First-principles data

Q: What does DD-RSH-CAM give for CsKSF6 (P312, no. 149)?
A: The optical absorption threshold at 10 per micron is 8.368 eV, the reflectance at 589 nm is 3.088 %, the index of refraction at 589 nm is 1.426, the extinction coefficient at 589 nm is 0.000, the index of refraction at 193 nm is 1.559 and the extinction coefficient at 193 nm is 0.000.

Q: What does HSE06 give for ordered PbCd3S3.5Se0.5 (P3m1, no. 156)?
A: The optical absorption threshold at 10 per micron is 2.774 eV, the reflectance at 589 nm is 20.17 %, the index of refraction at 589 nm is 2.628, the extinction coefficient at 589 nm is 0.073, the index of refraction at 193 nm is 2.108 and the extinction coefficient at 193 nm is 1.666.

Q: What does SOGGA give for ordered Mg0.5Cd0.5Te (Amm2, no. 38) (under uniaxial strain of +2% in the [010] direction)?
A: The optical absorption threshold at 10 per micron is 2.480 eV, the reflectance at 589 nm is 27.49 %, the index of refraction at 589 nm is 3.192, the extinction coefficient at 589 nm is 0.190, the index of refraction at 193 nm is 1.131 and the extinction coefficient at 193 nm is 2.441.

Task: estimate the r2SCAN result for HfZrSi2C4 (P3m1) (+4.5% biaxial strain in the (0001) plane, other dimensions held).
Answer: optical absorption threshold at 10 per micron 1.456 eV, reflectance at 589 nm 27.59 %, index of refraction at 589 nm 2.967, extinction coefficient at 589 nm 0.807, index of refraction at 193 nm 2.146 and extinction coefficient at 193 nm 2.326

Task: estimate the HSE06 result for CsAgCdTe2 (I-4m2, no. 119).
Answer: optical absorption threshold at 10 per micron 3.118 eV, reflectance at 589 nm 22.32 %, index of refraction at 589 nm 2.783, extinction coefficient at 589 nm 0.135, index of refraction at 193 nm 1.623 and extinction coefficient at 193 nm 2.124

Q: What does PBEsol give for alpha-TeO2 (P41212) (+2% biaxial strain in the (001) plane)?
A: The optical absorption threshold at 10 per micron is 3.037 eV, the reflectance at 589 nm is 22.14 %, the index of refraction at 589 nm is 2.777, the extinction coefficient at 589 nm is 0.000, the index of refraction at 193 nm is 2.019 and the extinction coefficient at 193 nm is 1.579.
Measurements on unstrained TeO2 (P41212) find a refractive index of 2.26 (at 633 nm).

Task: estimate the r2SCAN result for Sn3PbO8 (Pm) (-2% biaxial strain in the (001) plane).
Answer: optical absorption threshold at 10 per micron 2.769 eV, reflectance at 589 nm 17.20 %, index of refraction at 589 nm 2.393, extinction coefficient at 589 nm 0.220, index of refraction at 193 nm 1.944 and extinction coefficient at 193 nm 0.655

Q: What does r2SCAN give for BaAs3 (P21/c) (on the lattice of BaP3)?
A: The optical absorption threshold at 10 per micron is 1.586 eV, the reflectance at 589 nm is 41.94 %, the index of refraction at 589 nm is 4.179, the extinction coefficient at 589 nm is 1.402, the index of refraction at 193 nm is 1.687 and the extinction coefficient at 193 nm is 2.495.

Task: estimate the r²SCAN+rVV10 result for HfRuFeGe (F-43m, no. 216).
Answer: optical absorption threshold at 10 per micron 1.188 eV, reflectance at 589 nm 53.52 %, index of refraction at 589 nm 5.393, extinction coefficient at 589 nm 2.353, index of refraction at 193 nm 1.811 and extinction coefficient at 193 nm 2.946

Task: estimate the r2SCAN result for AgCNTe (Pnnm).
Answer: optical absorption threshold at 10 per micron 3.033 eV, reflectance at 589 nm 18.31 %, index of refraction at 589 nm 2.495, extinction coefficient at 589 nm 0.032, index of refraction at 193 nm 1.683 and extinction coefficient at 193 nm 0.929

Task: estimate the Hartree-Fock result for InNbP2O8 (C2/m, no. 12) (under 9 GPa pressure).
Answer: optical absorption threshold at 10 per micron 7.361 eV, reflectance at 589 nm 8.689 %, index of refraction at 589 nm 1.836, extinction coefficient at 589 nm 0.000, index of refraction at 193 nm 2.225 and extinction coefficient at 193 nm 0.000

Q: What does HSE06 give for ordered AlP0.4As0.6 (I-4m2, no. 119) (under 1 GPa pressure)?
A: The optical absorption threshold at 10 per micron is 3.966 eV, the reflectance at 589 nm is 23.72 %, the index of refraction at 589 nm is 2.899, the extinction coefficient at 589 nm is 0.000, the index of refraction at 193 nm is 2.102 and the extinction coefficient at 193 nm is 2.938.

Task: estimate the HSE06 result for LiAg2Cl3 (Fmmm, no. 69).
Answer: optical absorption threshold at 10 per micron 4.941 eV, reflectance at 589 nm 10.45 %, index of refraction at 589 nm 1.956, extinction coefficient at 589 nm 0.000, index of refraction at 193 nm 2.235 and extinction coefficient at 193 nm 0.935

Q: What does TASK give for beta-SnS (Cmcm) (+1.6% uniaxial strain along [010])?
A: The optical absorption threshold at 10 per micron is 2.040 eV, the reflectance at 589 nm is 40.52 %, the index of refraction at 589 nm is 4.423, the extinction coefficient at 589 nm is 0.580, the index of refraction at 193 nm is 1.344 and the extinction coefficient at 193 nm is 2.048.
In the lab, unstrained SnS (orthorhombic) shows a refractive index of 3.6 (single crystal, infrared, extrapolated to zero wavelength, excluding lattice and free-carrier parts, infrared reflection).

Q: What does PBEsol give for AgAlS2 (R3m, no. 160)?
A: The optical absorption threshold at 10 per micron is 2.795 eV, the reflectance at 589 nm is 27.78 %, the index of refraction at 589 nm is 3.226, the extinction coefficient at 589 nm is 0.092, the index of refraction at 193 nm is 2.469 and the extinction coefficient at 193 nm is 2.008.
In the lab, AgAlS2 (chalcopyrite, I-42d) shows a refractive index of 2.3.

Q: What does rMGGAC give for Ba3V2O8 (R-3m) (+1% uniaxial strain along [1-100]) (remark: doubtful: the differences between the cells may be largely numerical noise or rounding)?
A: The optical absorption threshold at 10 per micron is 4.709 eV, the reflectance at 589 nm is 12.11 %, the index of refraction at 589 nm is 2.067, the index of refraction at 193 nm is 1.988 and the extinction coefficient at 193 nm is 0.955.

Task: estimate the PBEsol result for ordered In0.5Al0.25Ga0.25S (P1, no. 1) (in the In2AlGaSe4 lattice).
Answer: optical absorption threshold at 10 per micron 1.738 eV, reflectance at 589 nm 31.04 %, index of refraction at 589 nm 3.379, extinction coefficient at 589 nm 0.652, index of refraction at 193 nm 1.702 and extinction coefficient at 193 nm 1.718

Q: What does PBEsol give for CuAlSnSe4 (Imma, no. 74)?
A: The optical absorption threshold at 10 per micron is 1.323 eV, the reflectance at 589 nm is 33.34 %, the index of refraction at 589 nm is 3.592, the extinction coefficient at 589 nm is 0.684, the index of refraction at 193 nm is 1.796 and the extinction coefficient at 193 nm is 2.223.

Q: What does HSE06 give for chalcopyrite MgSiAs2 (I-42d) (-4.5% biaxial strain in the (100) plane, other dimensions held)?
A: The optical absorption threshold at 10 per micron is 3.225 eV, the reflectance at 589 nm is 26.20 %, the index of refraction at 589 nm is 3.097, the extinction coefficient at 589 nm is 0.001, the index of refraction at 193 nm is 2.044 and the extinction coefficient at 193 nm is 2.625.

Task: estimate the HSE06 result for Sr2SH2 (P-3m1) (+2.25% shear strain between [1-100] and [0001]).
Answer: optical absorption threshold at 10 per micron 4.289 eV, reflectance at 589 nm 10.94 %, index of refraction at 589 nm 1.988, extinction coefficient at 589 nm 0.000, index of refraction at 193 nm 2.407 and extinction coefficient at 193 nm 0.899

Q: What does PBEsol give for SrAg2SnS3Se (P21)?
A: The optical absorption threshold at 10 per micron is 1.816 eV, the reflectance at 589 nm is 30.04 %, the index of refraction at 589 nm is 3.287, the extinction coefficient at 589 nm is 0.643, the index of refraction at 193 nm is 1.821 and the extinction coefficient at 193 nm is 1.994.

Task: estimate the GW (G0W0 from HSE06) result for ordered Ba0.5Sr0.5O2 (C2/m, no. 12) (under 16 GPa pressure).
Answer: optical absorption threshold at 10 per micron 8.957 eV, reflectance at 589 nm 9.081 %, index of refraction at 589 nm 1.863, extinction coefficient at 589 nm 0.000, index of refraction at 193 nm 2.116 and extinction coefficient at 193 nm 0.034

Task: estimate the MGGAC result for GaAl2B2Sb5 (R3m, no. 160).
Answer: optical absorption threshold at 10 per micron 2.444 eV, reflectance at 589 nm 32.99 %, index of refraction at 589 nm 3.685, extinction coefficient at 589 nm 0.220, index of refraction at 193 nm 1.241 and extinction coefficient at 193 nm 2.671

Task: estimate the HSE06 result for AgAlGeS4 (I-4) (+1% uniaxial strain along [001]).
Answer: optical absorption threshold at 10 per micron 3.570 eV, reflectance at 589 nm 19.06 %, index of refraction at 589 nm 2.550, extinction coefficient at 589 nm 0.000, index of refraction at 193 nm 2.817 and extinction coefficient at 193 nm 1.916